Simulation summary

compound, space group, case, theory, remark, result
HfNb7C6Si2, "P3m1, trigonal", "tungsten on the niobium site (W_Nb) (site 5 of 7), 14.3% W substitution", WC, -, electronic DOS in a window of about ±0.4 eV centered on the Fermi energy 0.374 states/eV per atom
Ag5Al intermetallic, -, "(10-10)-oriented film, film thickness ca. 9 Å, Miller–Bravais indices {11-20} in the hexagonal parent, Li substitution at the outermost Ag positions", GGA-PBEsol, -, E_vac − EF 2.91 eV
mercury zinc sulfide (HgZn2S3), "P3m1, trigonal", -, Stillinger-Weber (force field), -, compression modulus 86 GPa
CoPt intermetallic, "R3m, rhombohedral", "(11-20) face, 5.3 Å thick film", GGA-PBEsol, -, surface energy 2.33 J m⁻²
TiTa3NbC5, Cm, "neutral Ta vacancy (site 3 of 3), 30-atom cell, from the pure elements", MS0, doubtful: it includes the strain energy of another functional's geometry, E_form 4.42 eV
beryllium cadmium telluride (Be4CdTe5), "I-4m2, tetragonal", "(100) face, 8.1 Å thick film", HISS+SOC, -, calculated direct band gap 2.808 eV
titanium cobalt germanide (Ti4CoGe3), "I4/mcm, tetragonal", "(101) face, 11.0 Å thick film", r²SCAN, -, E_vac − EF 4.04 eV
CoAu5 intermetallic, "P4/mmm, tetragonal", -, HSE, doubtful: it includes the strain energy of another functional's geometry, formation enthalpy -0.02 eV atom⁻¹
AgZn2Ga intermetallic, "R3m, rhombohedral", "indium on the zinc site (In_Zn) (site 1 of 2), 5.56% In substitution", r²SCAN+D4, -, electronic DOS in a window of about ±0.4 eV centered on the Fermi energy 0.263 states/eV per atom
Cd2SeTe, Pmn21, -, r²SCAN+rVV10, doubtful: it includes the strain energy of another functional's geometry, formation enthalpy -0.60 eV atom⁻¹
Sn2Ge2S6SeTe, "Cm, monoclinic", -, r²SCAN, -, formation enthalpy -0.28 eV atom⁻¹
WMn2 intermetallic, "P6_3/mmc, hexagonal", -, GGA-PBEsol, -, compression modulus 329 GPa
niobium oxide (NbO2), "P2_1/c, monoclinic", "(001) face, 10.1 Å thick film", HSE12s, -, calculated direct band gap 1.518 eV
lanthanum titanium niobium oxide (LaTiNbO6), "C2, monoclinic", "fluorine on the oxygen site (F_O) (site 2 of 6), 1 out of 24", r²SCAN, -, substitution energy 0.05 eV
BaRhCu2 intermetallic, "R-3m, rhombohedral", -, rev-vdW-DF2, -, electronic DOS in a window of about ±0.2 eV centered on the Fermi energy 0.527 states/eV per atom; average electron speed at the Fermi level 4.634 10⁵ m/s
Nb2W4C3N3, "P3m1, trigonal", -, MS1, doubtful: it includes the strain energy of another functional's geometry, formation enthalpy -0.26 eV atom⁻¹
Ag2BrCl3, "Pm, monoclinic", "2D slab, 5L", HSE06+D3(BJ), -, electronic DOS in a window of about ±0.2 eV centered on the Fermi energy 0.655 states/eV per atom
titanium vanadium carbide (Ti5V2C3), "R-3m, rhombohedral", -, GGA-PBEsol, -, electronic DOS in a window of about ±0.4 eV centered on the Fermi energy 0.842 states/eV per atom
YZnFeO6, P312, -, PBEsol+DMFT, -, largest local d moment surviving at long times in the paramagnet 2.517 μB; max. instantaneous d moment 2.879 μB
Ba9Ga4 intermetallic, "I4/m, tetragonal", "(110) face, 9.4 Å thick film", HISS, -, E_vac − EF 2.19 eV
francium mercury fluoride (Fr2HgF6), "Fm-3m, cubic", -, r²SCAN+SOC, "doubtful: the average over energy may be far from the value at the Fermi level itself, and can even change the other way", electronic DOS in a window of about ±0.4 eV centered on the Fermi energy 0.617 states/eV per atom
In4Al2NP5, "Pm, monoclinic", "tin on the phosphorus site (Sn_P) (site 4 of 5), 1 out of 10", HISS, -, calculated gap between the highest occupied and lowest unoccupied levels 0.000 eV
zirconium cobalt platinum silicide (Zr2CoPt3Si4), "P-4m2, tetragonal", "neutral silicon monovacancy (V_Si) (site 2 of 3), supercell size: 40 atoms", HSE, doubtful, total spin moment per cell 4.02 μB
NiAu2In intermetallic, "I4/mmm, tetragonal", "(100) face, 8.1 Å thick film", HISS, doubtful: it includes the strain energy of another functional's geometry, surface energy 1.15 J m⁻²
Ba2LaPd4Sn3 intermetallic, "C222, orthorhombic", -, optPBE-vdW, -, electronic DOS in a window of about ±0.4 eV centered on the Fermi energy 0.632 states/eV per atom
Rh5CoAl4 intermetallic, "P4/mmm, tetragonal", "(110) face, 8.3 Å thick film", N12, -, E_vac − EF 4.50 eV
Fe5Sn intermetallic, "C2/m, monoclinic", -, r²SCAN, -, electronic DOS in a window of about ±0.2 eV centered on the Fermi energy 0.453 states/eV per atom; degree of spin polarisation around EF -25.86 %; maximum site-projected spin moment 2.804 μB
barium vanadium oxide (Ba2VO4), "Fmmm, orthorhombic", -, HSE, -, maximum site-projected spin moment 0.973 μB
tantalum tungsten carbide (Ta3W2C5), "Immm, orthorhombic", -, BEEF-vdW, -, electronic DOS in a window of about ±0.2 eV centered on the Fermi energy 0.375 states/eV per atom
RbVCl6, C2/m, "(010) surface, 6.9 Å film", PET-OMat-S (machine-learned potential), -, surface energy 0.01 J m⁻²
Au3Ag2In intermetallic, "Pmmn, orthorhombic", "(100) face, 9.6 Å thick film", GGA-PBEsol, -, surface energy 0.89 J m⁻²
Cu2Al3, P-3m1, "Li substituting for Al (6-fold site), 1 in 18", DFT-LDA, doubtful: it includes the strain energy of another functional's geometry, substitution energy -0.72 eV